First-principles data

Task: estimate the optB88-vdW//rev-vdW-DF2 result for atomic Br adsorbate/tetragonal MoSi2(112) (Si-terminated) (remark: the same calculation in rev-vdW-DF2 missed its lab check).
Answer: adsorption energy (negative values indicate binding) -3.26 eV and reaction energy of formation from gaseous HBr and gaseous H2 -1.63 eV

Q: What does vdW-DF2 give for HF on Ru(0001) with every fcc hollow filled by H (intact molecule, surface coverage 0.99 nm^-2) (remark: not checked against measurements)?
A: The E_ads (negative for stable adsorption) is -0.13 eV.

Q: What does RPBE-D3//r²SCAN+rVV10 give for CF3COOH adsorbate on a hydroxylated TiO2(001) anatase surface with a terminal OH coverage of 4.7 per nm² (intact molecule, surface coverage 0.78 nm^-2) (remark: not checked against measurements; the real surface's reconstruction is left out)?
A: The E_ads (negative for stable adsorption) is -0.71 eV.

Q: What does RPBE give for OH adsorbate on the clean (110) surface of tantalum (intact molecule, surface coverage 0.81 nm^-2) (remark: the same calculation in r2SCAN+rVV10 missed its lab check; at best metastable, as a reacted form is lower in r2SCAN+rVV10)?
A: The E_ads (negative for stable adsorption) is -4.53 eV.

Q: What does r²SCAN+rVV10 give for HCOOH on fluorinated monoclinic HfO2(-111) with 18.3 F/nm² (intact molecule, surface coverage 0.76 nm^-2) (remark: not checked against measurements; the surface is metastable, as it has a lower form; a bond of the surface opens)?
A: The E_ads (negative for stable adsorption) is -1.29 eV.

Task: estimate the HSE06-D3//r²SCAN+rVV10 result for SiMe2(NMe2)2 adsorbed on amorphous SiO2 with 4.1 OH per nm² (intact molecule, surface coverage 0.69 nm^-2) (remark: the same calculation in r2SCAN+rVV10 missed its lab check; one small patch, and a learned potential made the glass; the surface is metastable, as it has a lower form).
Answer: E_ads (negative for stable adsorption) -1.28 eV

Q: What does rev-vdW-DF2 give for GaBr3 adsorbate on the clean (111) surface of copper (intact molecule, surface coverage 1.14 nm^-2) (remark: the same calculation in r2SCAN+rVV10 missed its lab check; counts from the monomer, though the vapour can be largely dimers; at best metastable, as a reacted form is lower in r2SCAN+rVV10)?
A: The E_ads (negative for stable adsorption) is -1.93 eV.

Q: What does r²SCAN+rVV10 give for Ti(OiPr)4 adsorbed on bare InP(110) (intact molecule, surface coverage 0.51 nm^-2) (remark: this method missed its lab check)?
A: The E_ads (negative for stable adsorption) is -1.96 eV.

Q: What does rev-vdW-DF2 give for NiCp2 adsorbed on Ni(111) (remark: this method missed its lab check)?
A: The adsorption energy (negative values indicate binding) is -1.74 eV and the formation energy, ΔE_form, using solid Ni, CH4 gas and H2 gas as references is 11.17 eV.

Task: estimate the r²SCAN+rVV10 result for BuNH2 adsorbed on 4H-SiC(0001), with one OH on each top Si atom (coverage 1.02 per nm², intact) (remark: not checked against measurements; an idealized termination).
Answer: E_ads (negative for stable adsorption) -0.75 eV

Task: estimate the RPBE-D3//r²SCAN+rVV10 result for Ga(NMe2)3 adsorbed on bare β-Ga2O3(010) (intact molecule, surface coverage 0.73 nm^-2) (remark: not checked against measurements; counts from the monomer, though the vapour can be largely dimers; the surface is metastable, as it has a lower form; at best metastable, as a reacted form is lower in r2SCAN+rVV10).
Answer: E_ads (negative for stable adsorption) -4.07 eV

Q: What does r²SCAN+rVV10 give for MeNH2 adsorbed on Si(100)-(2×1), with one Cl on each dimer atom (coverage 0.85 per nm², intact) (remark: not checked against measurements)?
A: The E_ads (negative for stable adsorption) is -0.40 eV.

Q: What does RPBE//rev-vdW-DF2 give for SiClF3 adsorbed on Ni-terminated δ-Ni2Si(100) (axes b < a < c) (remark: the same calculation in rev-vdW-DF2 missed its lab check)?
A: The adsorption energy (negative values indicate binding) is 0.12 eV and the energy of formation from HF(g), SiH4(g), HCl(g) and H2(g) is -4.04 eV.

Q: What does r²SCAN+rVV10//rev-vdW-DF2 give for Al(CH3)3 adsorbed on the Cu-precovered Al-terminated θ-CuAl2(001) surface (21.9 Cu atoms/nm²) (supercell area of 1.46 nm²) (remark: the same calculation in rev-vdW-DF2 missed its lab check on clean surfaces; the surface itself rearranges; the layer rearranges into a lower form than its reference; an adsorbed state may be short-lived; the layer has a lower arrangement that the search missed; the layer is metastable)?
A: The adsorption energy (negative values indicate binding) is -2.33 eV and the change in adsorption energy relative to the clean surface (positive = weaker binding) is -1.19 eV.

Q: What does rev-vdW-DF2 give for MoO2F on the (110) surface of molybdenum precovered with 10.7 oxygen atoms per nm² (supercell area of 1.12 nm²) (remark: this method missed its lab check on clean surfaces; the layer rearranges into a higher form than its reference, and a lower one may exist; the layer has a lower arrangement that the search missed)?
A: The adsorption energy (negative values indicate binding) is -4.03 eV and the change in adsorption energy relative to the clean surface (positive = weaker binding) is 1.28 eV.

Task: estimate the rev-vdW-DF2 result for F_ad on the Al/Rh-terminated (110) facet of RhAl (remark: this method missed its lab check).
Answer: adsorption energy (negative values indicate binding) -4.72 eV and reaction energy of formation from gaseous HF and gaseous H2 -0.83 eV

Q: What does r²SCAN+rVV10 give for benzaldehyde adsorbed on bare monoclinic WO3(001) (intact molecule, surface coverage 0.92 nm^-2)?
A: The E_ads (negative for stable adsorption) is -1.42 eV.

Task: estimate the rev-vdW-DF2 result for SiMe3(NMe2) adsorbed on bare C54-TiSi2(001) (coverage 0.64 per nm², intact) (remark: not checked against measurements; the thin slab distorts; the surface is metastable, as it has a lower form; a bond of the surface opens).
Answer: E_ads (negative for stable adsorption) -1.07 eV

Task: estimate the ωB97M-V//r²SCAN+rVV10 result for AlCl3 on GaN(0001), top Ga atoms three-quarters NH2-terminated and one-quarter NH3-terminated (intact molecule, surface coverage 0.95 nm^-2) (remark: not checked against measurements; the slab has an unscreened polarization field; counts from the monomer, though the vapour can be largely dimers).
Answer: E_ads (negative for stable adsorption) -1.88 eV

Task: estimate the RPBE-D3//r²SCAN+rVV10 result for CHF3 adsorbed on a free sheet of graphene (coverage 0.77 per nm², intact) (remark: not checked against measurements).
Answer: E_ads (negative for stable adsorption) -0.15 eV

Task: estimate the RPBE//rev-vdW-DF2 result for H2_ads on cobalt (0001) (remark: the same calculation in rev-vdW-DF2 missed its lab check).
Answer: adsorption energy (negative values indicate binding) -0.02 eV

Q: What does rev-vdW-DF2 give for CO_ads on platinum (111) (remark: this method missed its lab check)?
A: The adsorption energy (negative values indicate binding) is -1.92 eV and the E_form (ref. CH4(g), H2O(g), H2(g)) is 0.83 eV.

Task: estimate the rev-vdW-DF2//r²SCAN+rVV10 result for hydroxylated bixbyite Y2O3(111) (3.1 bridging OH per nm²) with adsorbed TaCl5 (intact molecule, surface coverage 0.52 nm^-2) (remark: not checked against measurements; at best metastable, as a reacted form is lower in r2SCAN+rVV10; a bond of the surface opens).
Answer: E_ads (negative for stable adsorption) -3.63 eV

Q: What does ωB97M-V//r²SCAN+rVV10 give for CH4 adsorbed on the clean La2O3(0001) surface of the hexagonal phase (intact molecule, surface coverage 0.83 nm^-2)?
A: The E_ads (negative for stable adsorption) is -0.22 eV.